aqueous-phase oxidative attack of H2O2 on the Ge–Ge bond of a GeH2F-GeH3 cluster representing germanium, microsolvated by 3 additional waters, etchant at 1 mol L⁻¹, alternative to the lowest-energy path found, oxidation in a single step / ωB97M-V/SMD//B3LYP-D4 (remark: this method missed its lab check; ωB97M-V's barriers for Ge and SiGe are far above those from measured etch rates) / maximum Gibbs energy rise from the reactants or any minimum to a later transition state at 25 °C 138.3 kJ/mol
Si vacancy on the Si-terminated C49-ZrSi2(021) surface, ideal, unreconstructed surface / RPBE + transition-state theory with r2SCAN vibrations (remark: the same calculation in r2SCAN missed its lab check on pure metals' adatoms; another, rearranged cut of this plane is lower; this ideal face wouldn't be stable in equilibrium) / log10[Dd (cm²/s)] across [100] at T = 300 °C -16.4 / log10 of the mass-transfer surface diffusivity δs·Ds in cm^3/s across [100] at 100 °C, stoichiometric composition -37.6 / log10 of the mass-transfer surface diffusivity δs·Ds in cm^3/s across [100] at 300 °C, stoichiometric composition -27.8 / log10 of the mass-transfer surface diffusivity δs·Ds in cm^3/s across [100] at 400 °C, stoichiometric composition -25.0
an O vacancy near the interface of amorphous Al2O3 on amorphous InGa3Zn2O8, 4.0 Å into the amorphous InGa3Zn2O8 from interface 1, at a site bonded to 2 Ga + 1 In, Fermi level at the VBM of amorphous InGa3Zn2O8, against O2 molecules / r²SCAN (remark: one site in one model; a nearby site is lower; a lower state of another sort isn't counted; not converged with the cell's size; a lower structure may be missing; not checked against measurements) / formation energy, charge state +2 1.12 eV
I atom loss from gaseous GaOI to form GaO / B2GP-PLYP-D3(BJ)//ωB97X-D3(BJ) (remark: not checked against measurements) / 0 K bond dissociation energy 2.83 eV
the reaction Ta((CH3)3CN)(N(CH3)2)* → Ta(N(CH3)2)* + (CH3)3CN* on Si-terminated TaSi2(10-12) / rev-vdW-DF2 (remark: this method missed its lab check) / intrinsic activation energy of the surface step, from the adsorbed reactant 1.56 eV
Ni–Rh pair (neutral atoms, isolated), lowest state identified, atoms colliding head-on, vs. initial relative kinetic energy / scalar-relativistic LDA (remark: not checked against measurements) / distance of closest approach at 1 eV 1.589 angstrom / distance of closest approach at 3 eV 1.538 angstrom / distance of closest approach at 10 eV 1.418 angstrom / distance of closest approach at 30 eV 1.248 angstrom / distance of closest approach at 100 eV 1.024 angstrom / distance of closest approach at 300 eV 0.810 angstrom
polar orthorhombic Hf0.5Zr0.5O2 with Si substituting for 6.25% of the cations, (001) film, -3% biaxial strain, Hf15Zr15Si2O64 SQS cell, homogeneous polarization switching via the tetragonal phase / r2SCAN+rVV10 (remark: not checked against measurements) / ferroelectric switching barrier 87.2 meV per formula unit / energy of the switched state referenced to the as-built state, dopants staying on the same sites 20.2 meV per formula unit / spontaneous polarization Ps (half the switched charge along c) 57.2 μC cm⁻²
elementary step CH2NC(CH3)NC* + * → CHNC(CH3)NC* + H* on Ru(0001) / RPBE//rev-vdW-DF2 / intrinsic activation energy of the surface step, from the adsorbed reactant 0.36 eV
an extra Tl atom in hydrogenated amorphous silicon nitride (SiN:H) with 20% H, charge 0, mean over cells' lowest sites / r²SCAN (remark: this method missed its lab check; the glass is a bond-switching model; the guest binds to a flaw of the glass in some cells) / distance from Tl to its nearest neighbor 2.86 angstrom
polar orthorhombic (space group No. 29) HfO2 co-substituted with Y (3.12% of cation sites) and Sc (3.12% of cation sites) plus compensating O-site vacancies (1.56% of O sites), zero stress, single Hf30YScO63 SQS, single domain, axis 1 ∥ long axis, axis 3 ∥ P (fluorite reference) / HSE06 (remark: not checked against measurements) / stiffness tensor element c11 365 GPa / stiffness tensor element c22 406 GPa / stiffness tensor element c33 407 GPa / stiffness tensor element c23 132 GPa / stiffness tensor element c13 107 GPa / stiffness tensor element c12 141 GPa
low-density amorphous InGaZnO4 (5.53 g/cm³), H atom (of a hydroxyl; nearest O at 0.995 and 1.77 Å; its O has Zn at 1.94 Å (which has 4 O), Zn at 2.12 Å (4 O), In at 2.32 Å (5 O)) at interstitial H (charge -1; as a hydroxyl; nearest metals Zn at 2.3 Å, Zn at 2.4 Å, Ga at 3.0 Å, In at 3.0 Å and Zn at 3.0 Å) / r²SCAN (remark: such values missed their lab check, which had only other elements; a learned potential made the glass; metals trap two of the electrons, and in HSE06 such forms are almost never as stable as charge +1; includes a lasting rearrangement of the glass) / nuclear quadrupole coupling constant C_Q of ²H 0.212 MHz / ηQ 0.07
amorphous indium gallium oxide with an atomic In:Ga ratio of 1:1, O atom (of a hydroxyl; neighbours Ga at 1.93 Å (which has 5 O), In at 2.12 Å (5 O); H at 0.993 Å; 0.99 Å from the defect) at interstitial H (charge +1; as a hydroxyl; nearest metals Ga at 2.4 Å, In at 2.6 Å, In at 2.6 Å, In at 2.9 Å and In at 3.2 Å) / LAK with a full core hole on r2SCAN geometries (remark: such values missed their lab check; a learned potential made the glass) / O K-edge XAS onset shift vs. the same atom in the defect-free structure 1.93 eV / defect-induced shift of the same atom's O K-edge absorption centroid 1.09 eV
gas-phase reaction GaCl2(Me-amd) → GaCl2 + Me-amd, Me-amd: N,N'-dimethylacetamidinato / a collision-limit estimate on ωB97M-V//PBE0-D3(BJ) (remark: not checked against measurements; unsure, as CCSD(T) disagrees) / log₁₀ of the upper-bound high-pressure-limit rate coefficient in s⁻¹ at 200 °C -24.7 / log₁₀ of the upper-bound high-pressure-limit rate coefficient in s⁻¹ at 300 °C -17.0 / log₁₀ of the upper-bound high-pressure-limit rate coefficient in s⁻¹ at 400 °C -11.5
the aqueous cleavage of the Si-N bond of Si(NH2)(OH)2-NHSiH3 (a cluster model of silicon nitride) by HF2⁻, 3 further explicit waters, etchant at 1 mol/L, associative path / B3LYP-D4/C-PCM (remark: this method missed its lab check; probably overstates the barrier, as another protonated group would leave first; ωB97M-V's Si-N barriers are far below those from measured etch rates) / ΔG at 25 °C from the lower to the upper of the two points defining the ωB97M-V barrier 54.9 kJ/mol
BMe3 adsorbed on hydroxylated monoclinic ZrO2(-111), with 4.5 bridging OH per nm², undissociated, 0.75 molecules/nm² / HSE06-D3//r2SCAN+rVV10 (remark: not checked against measurements; a bond of the surface opens) / binding energy to the surface (negative if bound) -1.18 eV
bare monoclinic HfO2(-111), Si atom (bonded to N and 3 C; one of 2 alike) of intact adsorbed SiMe3(NHSiMe3), coverage 0.76 per nm² / r2SCAN+rVV10 (remark: at best metastable, as a reacted form is lower) / d(Si–N) 1.79 angstrom / d(Si–C) 1.87 angstrom / height along the surface normal, measured from the adsorbate-free slab's topmost heavy atom 2.3 angstrom
Cr–Zn pair (neutral atoms, isolated), pair energy minus the sum of the isolated-atom energies, lowest state found / scalar-relativistic PBE0 (remark: not checked against measurements) / interatomic potential energy U(r) at r = 2 Å 1.288 eV / interatomic potential energy U(r) at r = 2.2 Å 0.298 eV / interatomic potential energy U(r) at r = 2.4 Å -0.127 eV
rutile tin dioxide, Si replacing Sn, charge +1, spin 1/2, about C2v symmetry, nucleus: Sn with 6 O at 2.06 to 2.09 Å, 4.87 Å from the atom with the most spin, mean of 4 alike / HSE06 (remark: the isotropic part lacks core polarization) / tin-119 hyperfine tensor eigenvalue with the smallest absolute value 9.05 MHz / intermediate-magnitude principal value of the ¹¹⁹Sn hyperfine tensor 10.7 MHz / A(¹¹⁹Sn) principal value (largest in magnitude) 10.8 MHz
native oxide of tungsten, modeled as amorphous WO3 with 4.1 OH per nm², reaction Mo(C6H6)2 → Mo(C6H6)* + C6H6, 1.46 nm² surface unit cell, gas-phase pressure of 10 Pa / transition-state theory on r2SCAN+rVV10 (remark: this method missed its lab check on sticking probabilities; a lower path may exist; a structure isn't fully relaxed; an electron probably moves on adsorption; an upper limit; from a constrained structure, not a true saddle; may be too low, as electrons probably enter the slab's coarsely sampled conduction band; one patch of a glass that a learned potential made; the adsorbed molecule is an ion; with estimated vibrations) / lg(r_net / s⁻¹) per site, competing pathways excluded, T = 150 °C -2.2 / lg(r_net / s⁻¹) per site, competing pathways excluded, T = 250 °C 0.4 / lg(r_net / s⁻¹) per site, competing pathways excluded, T = 350 °C 0.9 / lg(r_net / s⁻¹) per site, competing pathways excluded, T = 450 °C 0.8
amorphous indium gallium oxide (1:2 In:Ga) with one O replaced by F, O site, d(Ga–O) = 1.88, 1.91, 1.95 Å in the defect-free cell, EF = E_CBM, chemical potentials from ½F2 and ½O2 / HISS (remark: a learned potential made the glass; not checked against measurements; one site in one model) / formation energy of the defect in the +1 charge state -0.03 eV / formation energy of the defect in the -1 charge state 0.94 eV
splitting of the silicon–hydrogen bond of Si(OSiH3)3–H (a cluster mimicking the native oxide film on silicon) by NH2O⁻ in water, 3 additional explicit water molecules, 1 M etchant, associative mechanism / PBE0-D3(BJ)/SMD//B3LYP-D4 (remark: this method missed its lab check) / Gibbs energy change ΔG for forming the prereaction complex from the separated reactants at 25 °C 38.3 kJ/mol / free energy of intermediate 1 (adduct) at 25 °C with respect to the separated reactants -4.6 kJ/mol / ΔG_TS2 (Si-O bond forming + H transfer, T = 25 °C, relative to the free reactants) 37.9 kJ/mol / Gibbs free energy of the second intermediate (adduct) relative to the separated reactants at 25 °C 29.4 kJ/mol / Gibbs energy of the third transition state relative to the separated reactants (Si-H breaks and H transfer, 25 °C) 45.0 kJ/mol / Gibbs free energy change from the separated reactants to the product complex at 25 °C -74.6 kJ/mol
tetragonal GeSi3 (space group No. 115), Y replacing Ge, atomically ordered alloy, each species in equilibrium with its pure elemental phase / r2SCAN with HSE06 band edges (remark: not converged with the cell's size; not checked against measurements) / formation energy (EF = Eg/2) 2.30 eV / lowest-formation-energy charge state at midgap -1 e
Nb on Ti(0001) in pseudomorphic registry, 3 ML / r2SCAN+rVV10 (remark: the slab's magnetism may be an artefact) / surface work function 4.75 eV / d_min(first layer–Ti_sub) 2.80 angstrom / abs(ms) per atom in the topmost layer, Hirshfeld partitioning 0.00 Bohr magnetons / d-band center (εd) of the topmost layer relative to EF 0.91 eV
Zr-doped SrTiO3 perovskite (1 Zr replacing Ti per 4 f.u.), (001) film biaxially strained by +1%, space group P1, axes apc ≤ bpc, single-domain state at 0 K, mechanically clamped / LDA (remark: the same calculation in r2SCAN+rVV10 missed its lab check; for one orientation of the dopants; seems to include a switch that may be irreversible; the cell is polar, so this may be a frozen ferroelectric's response; omits the quantum motion that keeps real SrTiO3 non-polar) / effective out-of-plane k value over ±1 MV/cm 163 / induced polarization along the film normal at E = 1 MV/cm (stiffer bias polarity) 4.59 μC cm⁻² / out-of-plane Wst at 1 MV/cm (stiffer field polarity) 2.18 J/cm³
the reaction Mo(CH2CHCH2)* + H* → Mo* + CH3CHCH2* on Mo(321) / RPBE//rev-vdW-DF2 (remark: the saddle is only one stage's, and another may be higher; DFT didn't follow the whole path) / activation energy Ea (reference: reactants adsorbed separately) 1.24 eV
Cu(111) (clean surface), reaction [C4H9S]* + MoCl5 → Cl* + [C4H9S]MoCl4 at a full inhibitor layer of butanethiol (bound by BuSH → C4H9S* + ½ H2; 6.1 per nm²), less one molecule per cell,, 1.48 nm² surface unit cell, gas-phase pressure of 10 Pa / transition-state theory on r2SCAN+rVV10 (remark: not checked against measurements; each molecule is taken to wait as the bound ion; from a constrained structure, not a true saddle; the adsorbed precursor is ionized, so this holds only at about one per cell; the top may be a constrained point on the way into the layer; with estimated vibrations) / lg(r_net / s⁻¹) per site, competing pathways excluded, T = 250 °C 3.3 / lg(r_net / s⁻¹) per site, competing pathways excluded, T = 400 °C 4.1 / lg(r_net / s⁻¹) per site, competing pathways excluded, T = 550 °C 4.0
gas-phase reaction Si(CH3)3(OCH3) + cyclo[NHSiH2NHSiH2] → Si(CH3)3(NHSiH2NHSiH2OCH3), second reactant: a molecular model of a silazane ring of two Si; surface modeled: silicon nitride / PBE0-D3(BJ)//ωB97X-D3(BJ) (remark: not checked against measurements; a structure keeps a stray imaginary mode) / heat of reaction ΔH at 298 K -107.2 kJ/mol
adsorbate-free Ge(100) with buckled Ge-Ge dimers in a p(2×2) arrangement, C atom (bonded to 2 H, O and C) of intact adsorbed EtOH, adsorbed at a surface density of 0.78 × 10¹⁴ per cm² / PBEsol ΔSCF on r2SCAN+rVV10 geometries (remark: not checked against measurements; less sure, as electrons probably drifted into a level that the hole pulls down) / core-level C 1s binding-energy shift (relative to C bonded to 2 H, O and C in gaseous EtOH) -0.70 eV
splitting of Si(OH)3-OSi(OH)3 (model cluster for SiO2) at its Si–O bond by the HF2⁻ anion together with the NH4⁺ cation in aqueous medium, 3 additional explicit water molecules, 1 M preassociated etchant, alternative associative pathway, not the lowest path found / LC-ωPBE-D3(BJ)/SMD//B3LYP-D4 (remark: this method missed its lab check) / maximum Gibbs energy rise from the reactants or any minimum to a later transition state at 25 °C 46.9 kJ/mol
SnCl2 on hydroxylated α-Al2O3(0001) with 15.3 bridging OH per nm², undissociated, 0.73 molecules/nm² / r2SCAN+rVV10 / net charge of the adsorbed species by Bader partitioning -0.07 e / shift in the local vacuum level above the surface upon adsorption 1.24 eV
the aqueous cleavage of the Si-N bond of Si(NH2)3-N(SiH3)2 (a cluster model of silicon nitride) by F⁻ with NH4⁺, 3 further explicit waters, etchant at 1 mol/L, its parts already together, associative path / ωB97M-V/C-PCM//B3LYP-D4 (remark: this method missed its lab check; probably overstates the barrier, as another protonated group would leave first; ωB97M-V's Si-N barriers are far below those from measured etch rates) / maximum Gibbs energy rise from the reactants or any minimum to a later transition state at 25 °C 71.3 kJ/mol / log10(k_Eyring/s⁻¹) per bond at 25 °C with 1 mol/L pre-associated etchant 0.3
antipolar Pbca-Hf0.5Zr0.5O2 with 12.5% of the host cations replaced by indium and 3.12% of the oxygen sites left vacant to compensate, zero stress, one Hf14Zr14In4O62 special quasirandom structure (SQS) / r2SCAN+rVV10 / volume/cation 33.52 Å^3